harmonic transition-state theory on RPBE//rev-vdW-DF2 run on the reaction Ni(Me-amd)* + O* → Ni(CH3NC(CH3)NCH2)* + OH* on Ni(111), Me-amd: N,N'-dimethylacetamidinate finished: log10 of the forward rate coefficient in s⁻¹ per surface site at 200 °C, for unit coverages of the reactants = -0.3, log10 of the forward rate coefficient in s⁻¹ per surface site at 300 °C, for unit coverages of the reactants = 2.0, log10 of the forward rate coefficient in s⁻¹ per surface site at 400 °C, for unit coverages of the reactants = 3.6, base-10 logarithm of the per-site reverse rate constant in s⁻¹ at 300 °C and unit coverages = 0.0
harmonic transition-state theory on optB88-vdW//rev-vdW-DF2 run on the reaction SiBrCH3* → SiCH3* + Br* on Si-terminated C49-TiSi2(021) (axes a < c < b) (remark: the same calculation in rev-vdW-DF2 missed its lab check on barriers; the saddle is mainly another motion than the bond's breaking) finished: decadic logarithm of the forward rate coefficient in s⁻¹ at 200 °C = 9.1, decadic logarithm of the forward rate coefficient in s⁻¹ at 300 °C = 9.6, decadic logarithm of the forward rate coefficient in s⁻¹ at 400 °C = 10.0, base-10 logarithm of the per-site reverse rate constant in s⁻¹ at 300 °C and unit coverages = 4.3
harmonic transition-state theory on r2SCAN+rVV10//rev-vdW-DF2 run on the reaction TiF2* + H* → TiF* + HF* on Al-terminated Al3Ti(110) (remark: the same calculation in rev-vdW-DF2 missed its lab check on barriers; the saddle is only one stage's, and another may be higher; DFT didn't follow the whole path) finished: log10 of the forward rate coefficient in s⁻¹ per surface site at 200 °C, for unit coverages of the reactants = -10.1, log10 of the forward rate coefficient in s⁻¹ per surface site at 300 °C, for unit coverages of the reactants = -5.8, log10 of the forward rate coefficient in s⁻¹ per surface site at 400 °C, for unit coverages of the reactants = -2.8, base-10 logarithm of the per-site reverse rate constant in s⁻¹ at 300 °C and unit coverages = 9.5
harmonic transition-state theory on r2SCAN+rVV10//rev-vdW-DF2 run on CH3C(CH2)CH3(ads) → CH3C(CH2)CH2(ads) + H(ads) on RhAl(110) with mixed Al/Rh termination (remark: the same calculation in rev-vdW-DF2 missed its lab check on barriers) finished: decadic logarithm of the forward rate coefficient in s⁻¹ at 200 °C = 6.9, decadic logarithm of the forward rate coefficient in s⁻¹ at 300 °C = 8.0, decadic logarithm of the forward rate coefficient in s⁻¹ at 400 °C = 8.8, base-10 logarithm of the per-site reverse rate constant in s⁻¹ at 300 °C and unit coverages = 5.7, log10 of the fraction of gas-phase collisions with the surface that lead to reaction at 300 °C = -0.4
harmonic transition-state theory on optB88-vdW//rev-vdW-DF2 run on CF3C(O)CC(CF3)O* → CC(CF3)O* + CF3CO* on Ru(0001) (remark: the same calculation in rev-vdW-DF2 missed its lab check on barriers) finished: decadic logarithm of the forward rate coefficient in s⁻¹ at 200 °C = 5.9, decadic logarithm of the forward rate coefficient in s⁻¹ at 300 °C = 7.1, decadic logarithm of the forward rate coefficient in s⁻¹ at 400 °C = 8.0, base-10 logarithm of the per-site reverse rate constant in s⁻¹ at 300 °C and unit coverages = 5.1
harmonic transition-state theory on optB88-vdW//rev-vdW-DF2 run on SiN(a) → N(a) + Si(a) dissociation step on the Si-terminated (112) facet of tetragonal MoSi2 (remark: the same calculation in rev-vdW-DF2 missed its lab check on barriers; the surface itself rearranges; the saddle has no imaginary mode on a rigid slab) finished: decadic logarithm of the forward rate coefficient in s⁻¹ at 200 °C = 6.3, decadic logarithm of the forward rate coefficient in s⁻¹ at 300 °C = 7.4, decadic logarithm of the forward rate coefficient in s⁻¹ at 400 °C = 8.3, base-10 logarithm of the per-site reverse rate constant in s⁻¹ at 300 °C and unit coverages = 8.2
harmonic transition-state theory on optB88-vdW//rev-vdW-DF2 run on loss of one H atom from adsorbed (CH3)3CN to the surface, forming CH3C(CH2)(CH3)N* and H*, on Si-terminated Mo3Si(110) (remark: the same calculation in rev-vdW-DF2 missed its lab check on barriers) finished: decadic logarithm of the forward rate coefficient in s⁻¹ at 200 °C = -1.3, decadic logarithm of the forward rate coefficient in s⁻¹ at 300 °C = 1.1, decadic logarithm of the forward rate coefficient in s⁻¹ at 400 °C = 2.8, base-10 logarithm of the per-site reverse rate constant in s⁻¹ at 300 °C and unit coverages = 4.2
harmonic transition-state theory on RPBE//rev-vdW-DF2 run on reaction CH* → C* + H* on Al/Sc-terminated Al3Sc(111) precovered with 14.6 N per nm², slab area 1.16 × 10⁻¹⁴ cm² per cell (remark: the surface itself rearranges; the layer rearranges into a lower form than its reference; the layer has a lower arrangement that the search missed; the barrier may be too high, as the path starts above the reactants' lowest state; counts from the reactant's rearranged layer; may include a further rebuilding of the surface) finished: decadic logarithm of the forward rate coefficient in s⁻¹ at 200 °C = -8.2, decadic logarithm of the forward rate coefficient in s⁻¹ at 300 °C = -4.4, decadic logarithm of the forward rate coefficient in s⁻¹ at 400 °C = -1.8
harmonic transition-state theory on r2SCAN+rVV10//rev-vdW-DF2 run on the reaction MoCl3* → MoCl2* + Cl* on Mo/N-terminated β-Mo2N(001) (remark: the same calculation in rev-vdW-DF2 missed its lab check on barriers) finished: decadic logarithm of the forward rate coefficient in s⁻¹ at 200 °C = 12.3, decadic logarithm of the forward rate coefficient in s⁻¹ at 300 °C = 12.3, decadic logarithm of the forward rate coefficient in s⁻¹ at 400 °C = 12.3, base-10 logarithm of the per-site reverse rate constant in s⁻¹ at 300 °C and unit coverages = 9.3
harmonic transition-state theory on r2SCAN+rVV10//rev-vdW-DF2 run on the reaction SiFI* → SiI* + F* on Si-terminated IrSi(011) (axes b < a < c) (remark: the same calculation in rev-vdW-DF2 missed its lab check on barriers) finished: decadic logarithm of the forward rate coefficient in s⁻¹ at 200 °C = 6.4, decadic logarithm of the forward rate coefficient in s⁻¹ at 300 °C = 7.5, decadic logarithm of the forward rate coefficient in s⁻¹ at 400 °C = 8.3
harmonic transition-state theory on r2SCAN+rVV10//rev-vdW-DF2 run on the reaction CH3C(O)CC(CH2)O* + O* → CH3C(O)CC(CH)O* + OH* on Ir(211) (remark: the same calculation in rev-vdW-DF2 missed its lab check on barriers) finished: log10 of the forward rate coefficient in s⁻¹ per surface site at 200 °C, for unit coverages of the reactants = -3.4, log10 of the forward rate coefficient in s⁻¹ per surface site at 300 °C, for unit coverages of the reactants = -0.6, log10 of the forward rate coefficient in s⁻¹ per surface site at 400 °C, for unit coverages of the reactants = 1.4, base-10 logarithm of the per-site reverse rate constant in s⁻¹ at 300 °C and unit coverages = -1.9
harmonic transition-state theory on r2SCAN+rVV10//rev-vdW-DF2 run on *Mo(CO) → *Mo + *CO on Mo(111) (remark: the same calculation in rev-vdW-DF2 missed its lab check on barriers) finished: decadic logarithm of the forward rate coefficient in s⁻¹ at 200 °C = 10.3, decadic logarithm of the forward rate coefficient in s⁻¹ at 300 °C = 10.7, decadic logarithm of the forward rate coefficient in s⁻¹ at 400 °C = 11.0, base-10 logarithm of the per-site reverse rate constant in s⁻¹ at 300 °C and unit coverages = 9.4
harmonic transition-state theory on optB88-vdW//rev-vdW-DF2 run on the reaction Al(C2H5)3Cl* + Ta(CH3)3Cl* → Ta(C2H5)(CH3)3Cl* + Al(C2H5)2Cl* on Al-terminated Al3Ta(110) (remark: the same calculation in rev-vdW-DF2 missed its lab check on barriers; the barrier may be too low, as DFT didn't follow the whole path; a much lower path may exist; an earlier saddle may be higher) finished: log10 of the forward rate coefficient in s⁻¹ per surface site at 200 °C, for unit coverages of the reactants = -8.7, log10 of the forward rate coefficient in s⁻¹ per surface site at 300 °C, for unit coverages of the reactants = -5.1, log10 of the forward rate coefficient in s⁻¹ per surface site at 400 °C, for unit coverages of the reactants = -2.5, base-10 logarithm of the per-site reverse rate constant in s⁻¹ at 300 °C and unit coverages = 1.4
harmonic transition-state theory on RPBE//rev-vdW-DF2 run on fragmentation of adsorbed W(CO)3 into W(CO)2 and CO adspecies on Si-terminated t-WSi2(112) finished: decadic logarithm of the forward rate coefficient in s⁻¹ at 200 °C = 3.6, decadic logarithm of the forward rate coefficient in s⁻¹ at 300 °C = 5.2, decadic logarithm of the forward rate coefficient in s⁻¹ at 400 °C = 6.3, base-10 logarithm of the per-site reverse rate constant in s⁻¹ at 300 °C and unit coverages = 9.1
harmonic transition-state theory on RPBE//rev-vdW-DF2 run on decomposition of surface-bound CH3NC to surface-bound CH2NC and hydrogen adatom on Co(0001) finished: decadic logarithm of the forward rate coefficient in s⁻¹ at 200 °C = -2.6, decadic logarithm of the forward rate coefficient in s⁻¹ at 300 °C = -0.2, decadic logarithm of the forward rate coefficient in s⁻¹ at 400 °C = 1.5, base-10 logarithm of the per-site reverse rate constant in s⁻¹ at 300 °C and unit coverages = 5.7
harmonic transition-state theory on rev-vdW-DF2 run on decomposition of surface-bound CH3CHC to surface-bound CH2CHC and hydrogen adatom on Rh(111) (remark: this method missed its lab check on barriers) finished: decadic logarithm of the forward rate coefficient in s⁻¹ at 200 °C = 6.3, decadic logarithm of the forward rate coefficient in s⁻¹ at 300 °C = 7.4, decadic logarithm of the forward rate coefficient in s⁻¹ at 400 °C = 8.2, base-10 logarithm of the per-site reverse rate constant in s⁻¹ at 300 °C and unit coverages = 7.5